Calculated properties

## nitrogen dangling bond with two Ga and one Al back-bond neighbors near the interface between Al₂O₃ and Al₀.₂₅Ga₀.₇₅N(0001), 1.1 Å into the Al0.25Ga0.75N from interface 2, the N face, (000-1), of Al0.25Ga0.75N against Al2O3, total charge +1, reaction: among the atoms of N-H + H on an anion, a step that breaks N-H and O-H and forms N-H and O-H
HISS results
remark: one path at one site in one model; a more direct path may be much lower; more than one step, with one saddle converged; not checked against measurements
energy of the transition state measured from the separated neutral dangling bond, H₂ gas molecule and hole at the top of the Al₀.₂₅Ga₀.₇₅N valence band: -3.28 eV

## Zr(NEtMe)4 adsorbed on Si(111), with one H on each top Si atom, non-dissociative adsorption, θ = 0.65 nm⁻²
r2SCAN+rVV10 results
remark: not checked against measurements
ΔE_ads (negative means binding): -0.63 eV

## Ir(111), with a quarter layer of O in fcc hollows (2×2), C atom (in CH; bonded to H, and to O and Ir of the surface) of reacted CH2 (split into CH (on Ir and O) and H (on Ir)), coverage 0.98 per nm²
PBEsol ΔSCF on r2SCAN+rVV10 geometries results
remark: other products may be lower
BE(C 1s) relative to the Fermi edge with single-line experimental calibration: 285.26 eV

## hydroxylated (0001) surface of α-Al₂O₃ with a bridging OH density of 15.3 nm⁻², Ge atom (bonded to 2 H, and to O of the surface) of intact adsorbed GeH2, surface coverage 0.73 nm⁻²
PBEsol ΔSCF on r2SCAN+rVV10 geometries results
remark: its lab check passed, but had no case like this; a 3p hole stands in for the 3d one
binding energy E_b of the germanium 3d5/2 level with respect to the vacuum level of the surface without adsorbates (calibrated to one measured line): 34.03 eV

## splitting of surface-bound SiHN(C(CH₃)(NCH(CH₃)₂))(CH(CH₃)₂) into surface-bound SiH and N,N'-diisopropylacetamidinate fragments on the Si-terminated (111) face of CoSi₂, iPr-amd: N,N'-diisopropylacetamidinate
harmonic transition-state theory on r2SCAN+rVV10//rev-vdW-DF2 results
remark: the same calculation in rev-vdW-DF2 missed its lab check on barriers
base-10 logarithm of the forward reaction rate constant in s⁻¹ at 200 °C: 1.6
base-10 logarithm of the forward reaction rate constant in s⁻¹ at 300 °C: 3.6
base-10 logarithm of the forward reaction rate constant in s⁻¹ at 400 °C: 5.0
log10(k_rev/s⁻¹) at 300 °C, per site at unit coverages: 0.2

## aqueous cleavage of the Si-O bond of Si(OH)3-OCH3 (a cluster model of deposited SiO2) by HF2⁻, 1 M etchant, 3 more waters treated explicitly, associative channel
DLPNO-CCSD(T)/CBS//B3LYP-D4 plus ωB97M-V/SMD solvation results
remark: this method missed its lab check
Gibbs free energy of the product complex relative to the separated reactants at 25 °C: -1.8 kJ mol⁻¹

## 4H-SiC (space group P6₃mc), Ge_Si–v_C pair, 4H polytype, charge -1, spin 1/2, on the hexagonal site of C and the hexagonal site of Si, about C1 symmetry, nucleus: Si with 3 C at 1.91 to 2.02 Å and 1 Si at 2.56 Å, 2.96 Å from the atom with the most spin
r2SCAN on HSE06 geometries results
atomic spin population (Voronoi partitioning): 0.074 electrons

## wurtzite ZnO (space group P63mc), Sn on Zn's site next to a vacancy of Zn, charge +2, spin 1, about Cs symmetry, nucleus: Zn with 4 O at 1.97 to 1.98 Å, 3.55 Å from the atom with the most spin, mean of 2 alike
HSE06 hybrid DFT results
C_Q(⁶⁷Zn): -1.79 MHz
asymmetry parameter of the electric-field-gradient (EFG) tensor: 0.47
atomic spin population (Voronoi partitioning): -0.001 electrons
p-orbital spin population in the atom's PAW sphere: -0.001 electrons
d contribution to the site's PAW-sphere spin magnetisation: 0.001 electrons

## amorphous oxide of In and Zn in the atomic ratio 1:2, metal atom (of those within 4 Å) whose 1s level changes most at interstitial H (charge +1)
HSE06 on r2SCAN geometries results
remark: such values missed their lab check; a learned potential made the glass; some sites aren't minima in HSE06; some sites include a lasting rearrangement of the glass
zinc-67 quadrupolar coupling magnitude C_Q averaged across 4 sites where the atom is zinc: 24.2 MHz
minimum absolute nuclear quadrupole coupling constant C_Q of zinc-67 among 4 sites where that atom is zinc: 16.7 MHz
maximum magnitude of the ⁶⁷Zn quadrupolar coupling constant C_Q over 4 sites where that atom is Zn: 34.9 MHz
variability (1 SD) in the magnitude of the ⁶⁷Zn QCC (C_Q) across 4 Zn-occupied sites: 8.3 MHz

## Pca2₁ HfO₂ with 3.12% Sr on cation sites, compensated by vacancies on 1.56% of O sites, ε = 0% (biaxial), (111) film, Hf₃₁SrO₆₃ SQS supercell, uniform P reversal along the tetragonal-mediated path
r2SCAN+rVV10 results
remark: the tetragonal structure is distorted
transition-state cell volume normalised by the number of cation sites: 33.27 Å³
theoretical bandgap energy (at the transition state): 4.72 eV

## underdense amorphous InGaZnO₄ of density 5.24 g/cm³, O atom (bonded to 1 In, 1 Ga and 1 Zn; 2.86 Å from the defect) at an O vacancy holding one H (charge -1; as H on metal; the missing O was bonded to 2 In and 1 Zn; nearest metals In at 1.6 Å, In at 1.8 Å, Zn at 2.2 Å, Zn at 2.6 Å and In at 3.4 Å)
LAK on r2SCAN geometries results
remark: such values missed their lab check; a learned potential made the glass; metals trap two of the electrons, and in HSE06 such forms are almost never as stable as charge +1
NQCC C_Q for ¹⁷O: 4.46 MHz

## TaF₂⁻ formation by electron attachment to gas-phase TaF₃ with loss of a neutral fluorine atom
PBE0-D3(BJ)//ωB97X-D3(BJ) results
remark: not checked against measurements; a ground state's spin is unsure
thermochemical threshold at 0 K: 5.11 eV

## bare W(110), butyl(dimethylamino)dimethylsilane adsorbed, 1.13 nm² cell
transition-state theory on optB88-vdW//r2SCAN+rVV10 results
remark: not checked against measurements; crowded by its periodic images
E_a(molecular desorption, 250 °C) in the Arrhenius rate law: 1.47 eV
log10 k_des (k_des in s⁻¹) for desorption of the intact molecule at 150 °C: 2.8
log10 k_des (k_des in s⁻¹) for desorption of the intact molecule at 250 °C: 6.2
log10 k_des (k_des in s⁻¹) for desorption of the intact molecule at 350 °C: 8.4
log10 k_des (k_des in s⁻¹) for desorption of the intact molecule at 450 °C: 10.0

## bare TiN(100), surface Ti atom (bonded to 5 N, and to O of the adsorbate; 0.1 Å below the adsorbate-free surface's top heavy atom; one of 3 alike) beside intact adsorbed tricarbonyl(2,3-dimethylbutadiene)ruthenium, coverage 0.86 per nm²
r2SCAN ΔSCF on r2SCAN+rVV10 geometries results
remark: its lab check passed, but had no case like this; its calibration, in a metal, may not carry over
BE(Ti 2p3/2) relative to the Fermi edge with single-line experimental calibration: 454.94 eV

## tetragonal P42/nmc phase of HfO₂ with 12.5% of its cations replaced by Y, one adjacent cation plane after another along the c axis of the polar phase, and 3.12% of its O atoms removed for charge neutrality, fully relaxed Hf₂₈Y₄O₆₂ supercell
r2SCAN meta-GGA results
remark: not checked against measurements; the tetragonal cell is distorted, and is tetragonal only on average
shortest pseudocubic lattice parameter: 5.115 angstrom
intermediate axis length of the pseudocubic unit cell: 5.124 angstrom
longest pseudocubic lattice parameter: 5.156 angstrom

## BN (space group F-43m), Na on B's site, charge +1, 3 unpaired electrons
r2SCAN meta-GGA results
off-center displacement of Na: 0.04 angstrom

## L12 ZrPt₃, after r2SCAN structural relaxation
LAK results
resistivity–mean free path product, constant-λ approximation: 64.3 ×10⁻¹⁶ Ω m²

## cubic ZrN (space group Fm3̄m), freestanding 0.23-nm-thick (100)-oriented thin film, 1 monolayer
r2SCAN meta-GGA results
remark: this method missed its lab check on elements' work functions
electron work function: 3.77 eV

## orthorhombic Ni₂Si (space group Pnma), (100) surface plane, outer planes as cut: Si/Si/Ni/Ni at depths of 0.0/0.4/0.6/1.2 Å, axes: 5.0 × 3.7 × 7.0 Å
optB88-vdW//rev-vdW-DF2 results
remark: not checked against measurements
E_vac − E_F: 4.91 eV
experimental value: Ni2Si (Pnma): work function = 4.94 eV

## complexation reaction [Zr(HPO₄)(OH)₂(H₂O)₃] + H₃PO₄ → [Zr(HPO₄)(H₂PO₄)(OH)(H₂O)₄] in water, ligand, in any protonation state: phosphate
LC-ωPBE-D3(BJ)/SMD//B3LYP-D4 with no outer waters results
remark: not checked against measurements, and ωB97M-V/SMD's mean absolute error on binding constants is 8.1 log units
log10(K_eq) at T = 25 °C: 8.0

## gas-phase ion-pair formation e⁻ + FeCpCl → FeCl⁺ + Cp⁻ + e⁻
r2SCAN-D4//ωB97X-D3(BJ) results
remark: not checked against measurements
thermochemical threshold at 0 K: 10.08 eV

## gaseous chlorine monofluoride (ClF), F atom (bonded to Cl), free molecule
RPBE ΔSCF on r2SCAN+rVV10 geometries results
F 1s binding energy (referenced to the vacuum level, calibrated to one measured line): 694.36 eV
ΔBE(F 1s) vs. F bonded to H in HF(g): 0.05 eV

## NH₂/NH-terminated amorphous Si₃N₄ (4.3 NH₂/nm², 4.3 NH/nm²), H2O adsorbed on a full inhibitor layer of pivalic acid (bound by tBuCOOH + NH2* → C5H9O2* + NH3; 3.4 per nm²), surface cell area 1.16 nm²
r2SCAN+rVV10 results
remark: one patch of a glass that a learned potential made; the slab has a lower form
change in surface dipole moment per simulation cell upon adsorption (positive when its positive end faces outward): 0.04 e Å
ZPE correction to the adsorption energy: 0.11 eV
entropy change on adsorption (harmonic approximation, 250 °C, 1 bar): -147 J/(mol K)

## cubic TiC (space group Fm3̄m), neutral v_C center, chemical potentials bounded by the elemental phases or spontaneous vacancy formation, competing compounds not considered
RPBE on r2SCAN geometries results
remark: not checked against measurements
formation energy under Ti-rich conditions: 0.00 eV
formation energy under C-rich conditions: 0.50 eV

## gaseous V(OiPr)3⁺, doublet, cation of: triisopropoxovanadium
ωB97X-D3(BJ) results
net Hirshfeld charge on the V atom: 0.73 e
Hirshfeld charge on each isopropoxo ligand: 0.09 e
Hirshfeld spin population on the V atom: 1.04
Hirshfeld spin population on each isopropoxo ligand: -0.01

## polar orthorhombic (Pca21) HfO2 with Pb on 6.25% of the cation sites and compensating vacancies on 3.12% of the O sites, stress-free, one quasi-random Hf30Pb2O62 cell, single domain, axis 1 the long one and 3 along the polarization as counted from fluorite
r2SCAN+rVV10 results
remark: not checked against measurements
elastic stiffness constant C44: 92 GPa
elastic stiffness constant C55: 88 GPa
elastic stiffness constant C66: 115 GPa

## the gas-phase reaction Y(NHtBu)3 → Y(NHtBu)2 + NHtBu
CCSD(T)//PBE0-D3(BJ) results
remark: not checked against measurements
bond dissociation enthalpy, ΔH_298: 388.0 kJ mol⁻¹

## InP(100)-(2×2), ending in P dimers with one H each, etch step *PH + HF(g) → F (on 2 In) + *PH-H (HF splitting its H-F bond), 1.39 nm² cell
transition-state theory on HSE06-D3(BJ)//r2SCAN+rVV10 results
remark: not checked against measurements
lg(r/s⁻¹) per free surface site at 25 °C, starting from the gas at a pressure of 1 Torr: -3.4
lg(r/s⁻¹) per free surface site at 250 °C, starting from the gas at a pressure of 1 Torr: -0.7
lg(r/s⁻¹) per free surface site at 600 °C, starting from the gas at a pressure of 1 Torr: 0.7
log10(k/s⁻¹) from the adsorbed state at 25 °C: 0.2
log10(k/s⁻¹) from the adsorbed state at 250 °C: 5.1
log10(k/s⁻¹) from the adsorbed state at 600 °C: 7.7

## bare NiSi(010), in the setting Pnma, whose b is the shortest axis, Si atom (bonded to 3 C and N) of intact adsorbed SiMe3(NMe2), coverage 0.89 per nm²
r2SCAN+rVV10 results
remark: the thin slab distorts; the surface is metastable, as it has a lower form
smallest bond length d(Si–C): 1.85 angstrom
longest Si–C bond length: 1.87 angstrom
Si-N bond distance: 1.87 angstrom
height z (z = 0 at the top heavy atom of the adsorbate-free surface): 3.3 angstrom

## α-quartz SiO₂, As_Si–C_Si pair, charge +1, C1 symmetry, local vibrational mode: the 2nd highest of 2
r2SCAN meta-GGA results
remark: its lab check passed, but had no case like this
vibrational frequency in the harmonic approximation: 1488 cm⁻¹
harmonic LVM frequency (defect carbon as ¹³C instead of ¹²C): 1450 cm⁻¹

## perfect crystal of fcc Rh, tensile test along the (111) normal at 0 K with fixed in-plane lattice parameters and no shear, slip prevented by using the smallest cell, tension taken as positive
r2SCAN meta-GGA results
normal stress at 0% strain: 0.0 GPa
normal stress at 3% strain: 14.3 GPa
normal stress at 6% strain: 24.8 GPa
normal stress at 9% strain: 32.0 GPa
normal stress at 12% strain: 36.8 GPa
normal stress at 15% strain: 39.6 GPa

## near-interface regular oxygen atom, a-SiO₂ on a-InGaZnO₄, model no. 2, 0.5 Å into the amorphous InGaZnO4 from interface 1, total charge +1, reaction: O-H → H on another O, sought towards the channel's middle
HISS + transition-state theory with a kT/h prefactor results
remark: one path at one site in one model; an end point may not be fully relaxed; may include a change elsewhere in the stack; not checked against measurements
log10(k_rev/s⁻¹) with zero-point energy correction at 125 °C: 7.8
log10(k_rev/s⁻¹) with zero-point energy correction at 400 °C: 10.1